First-principles data

## hydrolytic Si–O bond scission of Si(OH)3-OH by H3O⁺ in aqueous acid, explicit solvation by 6 further H2O, 1 mol dm⁻³ etchant, by an associative mechanism
LC-ωPBE-D3(BJ)/SMD//B3LYP-D4 results
remark: this method missed its lab check; probably too high, as the hydronium must stay beside the bond
Gibbs free energy of the reactant complex relative to the separated reactants at 25 °C: 18.7 kJ mol⁻¹
free-energy difference at 25 °C (first intermediate, an adduct, minus separated reactants): 63.4 kJ mol⁻¹
Gibbs free energy of the second intermediate (adduct) relative to the separated reactants at 25 °C: 63.0 kJ mol⁻¹
Gibbs free energy of TS3 (Si-O bond cleavage) relative to the separated reactants at 25 °C: 67.3 kJ mol⁻¹
product-complex free energy at 25 °C, referenced to the free reactants: 21.5 kJ mol⁻¹

## Si-Si bond-breaking attack of HF2⁻(aq) on the Si(OH)3-SiH(SiH3)2 cluster model of silicon, explicit solvation by 3 further H2O, 1 mol dm⁻³ etchant, by an associative mechanism
ωB97M-V/SMD//B3LYP-D4 results
remark: this method missed its lab check
Gibbs free energy of the reactant complex relative to the separated reactants at 25 °C: 7.9 kJ mol⁻¹
free energy of the Si–F bond-forming transition state TS1 relative to the isolated reactants at 25 °C: 46.0 kJ mol⁻¹
free-energy difference at 25 °C (first intermediate, an adduct, minus separated reactants): 24.0 kJ mol⁻¹
Gibbs free energy of TS2 (Si–Si bond cleavage) relative to the separated reactants at 25 °C: 44.0 kJ mol⁻¹
Gibbs free energy of the second intermediate (bond cleaved, new group on the central atom) relative to the separated reactants at 25 °C: 5.4 kJ mol⁻¹
G_rel of the 3rd TS (H transfer, T = 25 °C, zero at separated reactants): 20.8 kJ mol⁻¹

## aqueous cleavage of the Si-B bond of SiH2(OH)-BH3⁻ (a cluster model of boron-doped silicon) by F⁻ with NH4⁺, 3 more waters included explicitly, 1 mol dm⁻³ etchant with its components already associated, proceeds directly with no adduct
ωB97M-V/SMD//B3LYP-D4 results
remark: this method missed its lab check
Gibbs free energy of the reactant complex relative to the separated reactants at 25 °C: 24.2 kJ mol⁻¹
ΔG(TS1) relative to reactants at infinite separation, 2 H transfers, 25 °C: 125.7 kJ mol⁻¹
Gibbs energy at 25 °C of intermediate 1 (bond not yet cleaved) with respect to the infinitely separated reactants: 58.2 kJ mol⁻¹
relative Gibbs energy of TS2 (2 H transfers, 25 °C, separated reactants = 0): 69.8 kJ mol⁻¹
ΔG(Int2) relative to separated reactants at 25 °C, with the bond still whole: 53.3 kJ mol⁻¹
Gibbs energy of the third transition state relative to the separated reactants (Si-F forms and Si-B breaks, 25 °C): 60.5 kJ/mol

## the aqueous cleavage of the Si-O bond of Si(OSiH3)(OH)F-OSiH3 (a cluster model of SiO2) by HO2⁻ (keeping its O-O bond), 3 further explicit waters, etchant at 1 mol/L, associative path
r²SCAN-D4/SMD//B3LYP-D4 results
remark: this method missed its lab check
Gibbs free energy of the reactant complex relative to the separated reactants at 25 °C: -30.2 kJ mol⁻¹
free energy of the Si–O bond-forming transition state TS1 relative to the isolated reactants at 25 °C: 7.0 kJ mol⁻¹
free energy of the adduct intermediate relative to the isolated reactants at 25 °C: -24.0 kJ mol⁻¹
Gibbs energy of the Si–O cleavage transition state (TS2) at 25 °C measured from the reactants at infinite separation: 30.8 kJ mol⁻¹
product-complex free energy at 25 °C, referenced to the free reactants: -3.7 kJ mol⁻¹

## reaction in which H2O2 keeps its own O–O bond while splitting the Ge–O bond of GeF3–OSi(OH)3 (a cluster model of germanium silicate) in water, explicit solvation by 3 further H2O, 1 mol dm⁻³ etchant, by an associative mechanism
PBE0-D3(BJ)/SMD//B3LYP-D4 results
remark: this method missed its lab check
Gibbs free energy of the reactant complex relative to the separated reactants at 25 °C: 13.3 kJ mol⁻¹
free-energy difference at 25 °C (first intermediate, an adduct, minus separated reactants): -23.0 kJ mol⁻¹
free energy of the second transition state (formation of the Ge–O bond) relative to the isolated reactants at 25 °C: -3.8 kJ mol⁻¹
Gibbs free energy of the second intermediate (adduct) relative to the separated reactants at 25 °C: -27.1 kJ mol⁻¹
relative free energy of TS3 (2 H transfers, 25 °C, isolated reactants = 0): -5.3 kJ mol⁻¹
ΔG(INT3, adduct) vs. separated reactants at 25 °C: -14.5 kJ mol⁻¹

## Si–O scission of SiF-O by H3PO4 in water, at a corner of a Si6O9 prism on the edge connecting its two triangles, the other corners carrying H, as a cluster model for SiO2, explicit solvation by 3 further H2O, 1 mol dm⁻³ etchant, by an associative mechanism
LC-ωPBE-D3(BJ)/SMD//B3LYP-D4 results
remark: this method missed its lab check
Gibbs free energy of the reactant complex relative to the separated reactants at 25 °C: 27.9 kJ mol⁻¹
free energy of the Si–O bond-forming transition state TS1 relative to the isolated reactants at 25 °C: 47.2 kJ mol⁻¹
free-energy difference at 25 °C (first intermediate, an adduct, minus separated reactants): 33.3 kJ mol⁻¹
Gibbs free energy ΔG at 25 °C of the second transition state, in which the Si–O bond forms and hydrogen is transferred, referenced to infinitely separated reactants: 44.5 kJ mol⁻¹
Gibbs free energy of the second intermediate (adduct) relative to the separated reactants at 25 °C: 40.8 kJ mol⁻¹
ΔG(INT3, adduct) vs. separated reactants at 25 °C: 58.1 kJ mol⁻¹

## aqueous acid hydrolysis with H3O⁺ of the Sc–O bond of Sc(OH)2(H2O)–OSi(OH)3 (cluster model of Sc silicate), reactants plus 3 explicit H2O, etchant conc. 1 M, hydrolysis route
LC-ωPBE-D3(BJ)/SMD//B3LYP-D4 results
remark: this method missed its lab check; includes the metal's uptake of water; the metal may hold too few waters; forms with a further bridge, which can be much lower, were left out
Gibbs free energy of the reactant complex relative to the separated reactants at 25 °C: -71.1 kJ mol⁻¹
activation free energy ΔG‡ for breaking the Sc-O bond at 25 °C (referenced to infinitely separated reactants): -17.2 kJ mol⁻¹
product-complex free energy at 25 °C, referenced to the free reactants: -56.6 kJ mol⁻¹

## NH3-assisted hydrolysis of the Si–C bond in Si(OH)2F-CH3 (a low-k organosilicate cluster model) in aqueous solution, explicit solvation by 3 further H2O, 1 mol dm⁻³ etchant, by an associative mechanism
ωB97M-V/C-PCM//B3LYP-D4 results
remark: this method missed its lab check
Gibbs free energy of the reactant complex relative to the separated reactants at 25 °C: 19.2 kJ mol⁻¹
Gibbs free energy of the first transition state (Si-O bond formation and H transfer) relative to the separated reactants at 25 °C: 59.9 kJ mol⁻¹
free energy of the adduct intermediate relative to the isolated reactants at 25 °C: 38.7 kJ mol⁻¹
ΔG of TS2 vs. separated reactants (Si–C cleavage + H transfer, 25 °C): 155.2 kJ mol⁻¹
product-complex free energy at 25 °C, referenced to the free reactants: -69.1 kJ mol⁻¹

## aqueous-phase Si–H bond rupture in the hydrogen-rich nitride or polysilazane model SiH2(NH2)–H induced by OH⁻, explicit solvation by 3 further H2O, 1 mol dm⁻³ etchant, by an associative mechanism
DLPNO-CCSD(T)/CBS//B3LYP-D4 plus ωB97M-V/SMD solvation results
remark: this method missed its lab check
Gibbs free energy of the reactant complex relative to the separated reactants at 25 °C: 31.4 kJ mol⁻¹
free energy of the Si–O bond-forming transition state TS1 relative to the isolated reactants at 25 °C: 48.5 kJ mol⁻¹
free-energy difference at 25 °C (first intermediate, an adduct, minus separated reactants): 22.6 kJ mol⁻¹
Gibbs free energy of the second transition state (H transfer) relative to the separated reactants at 25 °C: 42.2 kJ mol⁻¹
Gibbs free energy of the second intermediate (adduct) relative to the separated reactants at 25 °C: 12.7 kJ mol⁻¹
Gibbs free energy of TS3 (Si-O bond formation) relative to the separated reactants at 25 °C: 47.8 kJ mol⁻¹

## the aqueous cleavage of the Ti-O bond of TiF3-OSi(OH)3 (a cluster model of a silicate of Ti) by OH⁻, 3 further explicit waters, etchant at 1 mol/L, hydrolysis
PBE0-D3(BJ)/SMD//B3LYP-D4 results
remark: this method missed its lab check; includes the metal's uptake of water; the metal may hold too few waters; forms with a further bridge, which can be much lower, were left out
Gibbs free energy of the reactant complex relative to the separated reactants at 25 °C: -92.3 kJ mol⁻¹
activation free energy ΔG‡ for breaking the Ti-O bond at 25 °C (referenced to infinitely separated reactants): -68.1 kJ mol⁻¹
product-complex free energy at 25 °C, referenced to the free reactants: -85.5 kJ mol⁻¹

## Si–Ge bond cleavage in SiF3-Ge(SiH3)3 (a cluster model of SiGe) by HF in aqueous solution, explicit solvation by 3 further H2O, 1 mol dm⁻³ etchant, by an associative mechanism
ωB97M-V/SMD//B3LYP-D4 results
remark: this method missed its lab check
Gibbs free energy of the reactant complex relative to the separated reactants at 25 °C: 27.5 kJ mol⁻¹
free-energy difference at 25 °C (first intermediate, an adduct, minus separated reactants): 1.8 kJ mol⁻¹
Gibbs energy of the Si–Ge cleavage transition state (TS2) at 25 °C measured from the reactants at infinite separation: 62.5 kJ mol⁻¹
Gibbs free energy of the second intermediate (bond cleaved, new group on the central atom) relative to the separated reactants at 25 °C: 53.5 kJ mol⁻¹
product-complex free energy at 25 °C, referenced to the free reactants: -70.3 kJ mol⁻¹

## water attack on cluster-modeled SiO2 (Si(OH)2F-OSi(OH)3) with Si-O bond rupture in aqueous solution, 4 additional explicit water molecules, pure water, associative mechanism
ωB97M-V/SMD//B3LYP-D4 results
remark: this method missed its lab check
Gibbs free energy of the reactant complex relative to the separated reactants at 25 °C: 4.5 kJ mol⁻¹
free energy of the Si–O bond-forming transition state TS1 relative to the isolated reactants at 25 °C: 33.3 kJ mol⁻¹
free-energy difference at 25 °C (first intermediate, an adduct, minus separated reactants): 30.9 kJ mol⁻¹
Gibbs free energy of the second transition state (H transfer) relative to the separated reactants at 25 °C: 44.2 kJ mol⁻¹
Gibbs free energy of the second intermediate (adduct) relative to the separated reactants at 25 °C: 43.9 kJ mol⁻¹
G_rel of the 3rd TS (H transfer, T = 25 °C, zero at separated reactants): 50.3 kJ mol⁻¹

## cleavage of the Si–Ge bond by aqueous NH2O⁻ in the Si(GeH3)2(OH)-GeH3 cluster model of SiGe, explicit solvation by 3 further H2O, 1 mol dm⁻³ etchant, by an associative mechanism
ωB97M-V/SMD//B3LYP-D4 results
remark: this method missed its lab check
Gibbs free energy of the reactant complex relative to the separated reactants at 25 °C: -24.9 kJ mol⁻¹
Gibbs free energy of the first transition state (Si-O bond formation and H transfer) relative to the separated reactants at 25 °C: 15.2 kJ mol⁻¹
free-energy difference at 25 °C (first intermediate, an adduct, minus separated reactants): -11.6 kJ mol⁻¹
Gibbs free energy of the second intermediate (bond cleaved, new group on the central atom) relative to the separated reactants at 25 °C: -20.8 kJ mol⁻¹
G_rel of the 3rd TS (H transfer, T = 25 °C, zero at separated reactants): -7.7 kJ mol⁻¹
product-complex free energy at 25 °C, referenced to the free reactants: -89.3 kJ mol⁻¹

## oxidation of the Ge–Si bond in the SiGe cluster model Ge(OH)F2-SiH3 by H2O2 in aqueous solution, explicit solvation by 3 extra waters, 1 molar etchant, oxidation in more than one elementary step
PBE0-D3(BJ)/SMD//B3LYP-D4 results
remark: this method missed its lab check
Gibbs free energy of the reactant complex relative to the separated reactants at 25 °C: 20.1 kJ mol⁻¹
Gibbs energy of the first intermediate relative to the separated reactants (with the bond broken and nothing in its place, 25 °C): -17.6 kJ/mol
free energy of INT2 (bond broken, no replacement group bound) with respect to the isolated reactants at 25 °C: -27.8 kJ mol⁻¹
Gibbs energy of the third transition state relative to the separated reactants (Si-O forms, Si-O breaks and 2 H transfers, 25 °C): 31.2 kJ/mol
Gibbs free energy of INT3 relative to separated reactants (bond broken, nothing in its place, 25 °C): -26.3 kJ mol⁻¹
G_rel of the 4th TS (2 hydrogen transfers, 25 °C, zero at separated reactants): -25.7 kJ mol⁻¹

## wet-etch step in which aqueous F⁻ together with NH4⁺ breaks the Ge-Si bond of GeH3-SiH3 (cluster model for SiGe), 3 more waters included explicitly, 1 mol dm⁻³ etchant with its components already associated, proceeds directly with no adduct
DLPNO-CCSD(T)/CBS//B3LYP-D4 plus ωB97M-V/SMD solvation results
remark: this method missed its lab check
Gibbs free energy of the reactant complex relative to the separated reactants at 25 °C: 33.0 kJ mol⁻¹
G(INT1) − G(separated reactants), bond-cleaved species with a new group at the center, 25 °C: 174.5 kJ mol⁻¹
Gibbs free energy of the second intermediate (bond cleaved, new group on the central atom) relative to the separated reactants at 25 °C: 177.2 kJ mol⁻¹
product-complex free energy at 25 °C, referenced to the free reactants: 61.6 kJ mol⁻¹

## Si-Si bond-breaking attack of OH⁻(aq) on the SiH(SiH3)2-SiH3 cluster model of silicon, no explicit water beyond the model, etchant concentration 1 mol·L⁻¹, associative mechanism
PBE0-D3(BJ)/SMD//B3LYP-D4 results
remark: this method missed its lab check; with so few waters the separated reactants lie too high, so the etchant seems too reactive
Gibbs free energy of the reactant complex relative to the separated reactants at 25 °C: 18.5 kJ mol⁻¹
free energy of the Si–O bond-forming transition state TS1 relative to the isolated reactants at 25 °C: 34.8 kJ mol⁻¹
free-energy difference at 25 °C (first intermediate, an adduct, minus separated reactants): -19.8 kJ mol⁻¹
Gibbs free energy of TS2 (Si–Si bond cleavage) relative to the separated reactants at 25 °C: 4.9 kJ mol⁻¹
Gibbs free energy of the second intermediate (bond cleaved, new group on the central atom) relative to the separated reactants at 25 °C: -7.6 kJ mol⁻¹
G_rel of the 3rd TS (H transfer, T = 25 °C, zero at separated reactants): -3.7 kJ mol⁻¹

## water attack on cluster-modeled SiO2 (Si(OH)F2-OSiH3) with Si-O bond rupture in aqueous solution, 4 additional explicit water molecules, pure water, associative mechanism
ωB97M-V/C-PCM//B3LYP-D4 results
remark: this method missed its lab check
Gibbs free energy of the reactant complex relative to the separated reactants at 25 °C: 22.3 kJ mol⁻¹
free energy of the Si–O bond-forming transition state TS1 relative to the isolated reactants at 25 °C: 35.9 kJ mol⁻¹
free-energy difference at 25 °C (first intermediate, an adduct, minus separated reactants): 26.6 kJ mol⁻¹
Gibbs free energy of the second transition state (H transfer) relative to the separated reactants at 25 °C: 40.7 kJ mol⁻¹
Gibbs free energy of the second intermediate (adduct) relative to the separated reactants at 25 °C: 32.8 kJ mol⁻¹
G_rel of the 3rd TS (H transfer, T = 25 °C, zero at separated reactants): 55.0 kJ mol⁻¹

## the aqueous cleavage of the Si-O bond of Si(OH)2-O in the ring Si(OH)2O(SiH2O)4 (a cluster model of SiO2) by HO2⁻ (keeping its O-O bond), 3 further explicit waters, etchant at 1 mol/L, associative path
ωB97M-V/SMD//B3LYP-D4 results
remark: this method missed its lab check
Gibbs free energy of the reactant complex relative to the separated reactants at 25 °C: -20.7 kJ mol⁻¹
free energy of the Si–O bond-forming transition state TS1 relative to the isolated reactants at 25 °C: 19.4 kJ mol⁻¹
free energy of the adduct intermediate relative to the isolated reactants at 25 °C: -12.1 kJ mol⁻¹
Gibbs energy of the Si–O cleavage transition state (TS2) at 25 °C measured from the reactants at infinite separation: 34.4 kJ mol⁻¹
product-complex free energy at 25 °C, referenced to the free reactants: 0.3 kJ mol⁻¹

## the aqueous oxidation of the Si-Ge bond of Si(GeH3)3-GeH3 (a cluster model of SiGe) by H2SO5, 3 further explicit waters, etchant at 1 mol/L, its parts already together, one-step oxidation
PBE0-D3(BJ)/SMD//B3LYP-D4 results
remark: this method missed its lab check
Gibbs free energy of the reactant complex relative to the separated reactants at 25 °C: 33.3 kJ mol⁻¹
TS free energy vs. isolated reactants (Si-O and Ge-O made, Si-Ge and O-O broken, with 2 H transfers) at 25 °C: 118.9 kJ mol⁻¹
product-complex free energy at 25 °C, referenced to the free reactants: -374.8 kJ mol⁻¹

## Ge-Ge bond-breaking attack of NH2O⁻(aq) on the Ge(GeH3)3-GeH3 cluster model of germanium, direct mechanism with no adduct intermediate, 3 additional explicit waters, etchant concentration 1 mol/L
ωB97M-V/SMD//B3LYP-D4 results
remark: this method missed its lab check
Gibbs free energy of the reactant complex relative to the separated reactants at 25 °C: 24.3 kJ mol⁻¹
relative free energy of the post-cleavage intermediate carrying a new group on its center (25 °C, sum of isolated reactants set to zero): 80.6 kJ mol⁻¹
Gibbs free energy of the second transition state (H transfer) relative to the separated reactants at 25 °C: 130.6 kJ mol⁻¹
product-complex free energy at 25 °C, referenced to the free reactants: 53.0 kJ mol⁻¹

## Si–O scission (cluster: Si(OSiH3)(CH3)2-OSiH3, model for: low-k OSG, etchant: aq. H2PO4⁻), explicit solvation by 3 further H2O, 1 mol dm⁻³ etchant, by an associative mechanism
ωB97M-V/SMD//B3LYP-D4 results
remark: this method missed its lab check
Gibbs free energy of the reactant complex relative to the separated reactants at 25 °C: 25.9 kJ mol⁻¹
free energy of the adduct intermediate relative to the isolated reactants at 25 °C: 76.8 kJ mol⁻¹
ΔG(separated reactants → TS2) for Si–O bond cleavage with transfer of hydrogen at 25 °C: 86.7 kJ mol⁻¹
product-complex free energy at 25 °C, referenced to the free reactants: 18.4 kJ mol⁻¹

## aqueous cleavage of the Sn-O bond of Sn(CH3)(OH)2-OSn(OH)2CH3 (a cluster model of a tin-oxo resist) by HF2⁻ with NH4⁺, via initial addition of the incoming ligand to the metal, 1 M etchant as a preformed complex, 3 added explicit waters
r²SCAN-D4/SMD//B3LYP-D4 results
remark: this method missed its lab check; includes the metal's uptake of water; the metal may hold too few waters; forms with a further bridge, which can be much lower, were left out
Gibbs free energy of the reactant complex relative to the separated reactants at 25 °C: -38.4 kJ mol⁻¹
free energy of the Sn–F bond-forming transition state TS1 relative to the isolated reactants at 25 °C: -8.9 kJ mol⁻¹
free energy of the second transition state (formation of the Sn–F bond) relative to the isolated reactants at 25 °C: -33.0 kJ mol⁻¹
second-intermediate free energy referenced to the free reactants (bond not yet broken, entering group other than water bonded to the metal, 25 °C): -66.8 kJ mol⁻¹
relative free energy of TS3 (2 H transfers, 25 °C, isolated reactants = 0): -55.9 kJ mol⁻¹

## Hf–O bond cleavage in Hf(OH)3-OHf(OH)3 (a cluster model of HfO2) by HF in aqueous solution, with 1 additional explicit H₂O, etchant 1 mol/L, path beginning with the incoming ligand binding to the metal
ωB97M-V/C-PCM//B3LYP-D4 results
remark: this method missed its lab check; includes the metal's uptake of water; the metal may hold too few waters; forms with a further bridge, which can be much lower, were left out
Gibbs free energy of the reactant complex relative to the separated reactants at 25 °C: -30.6 kJ mol⁻¹
Gibbs free energy of the first transition state (Hf-F bond formation and H transfer) relative to the separated reactants at 25 °C: -21.8 kJ mol⁻¹
free energy of intermediate 1 (bond not yet cleaved, new ligand other than water bound to the metal) at 25 °C with respect to the separated reactants: -109.1 kJ mol⁻¹
Gibbs free energy of the second transition state (H transfer) relative to the separated reactants at 25 °C: -66.1 kJ mol⁻¹
second-intermediate free energy referenced to the free reactants (bond not yet broken, entering group other than water bonded to the metal, 25 °C): -106.7 kJ mol⁻¹
Gibbs free energy of TS3 (Hf-O bond cleavage) relative to the separated reactants at 25 °C: -31.4 kJ mol⁻¹

## the aqueous cleavage of the Si-Si bond of SiH2(SiH3)-SiH3 (a cluster model of silicon) by water, 2 further explicit waters, in pure water, direct path with no adduct
PBE0-D3(BJ)/SMD//B3LYP-D4 results
remark: this method missed its lab check
Gibbs free energy of the reactant complex relative to the separated reactants at 25 °C: 23.2 kJ mol⁻¹
Gibbs energy of the transition state relative to the separated reactants (Si-O forming, Si-Si breaking and H transfer, 25 °C): 146.0 kJ mol⁻¹
product-complex free energy at 25 °C, referenced to the free reactants: -26.2 kJ mol⁻¹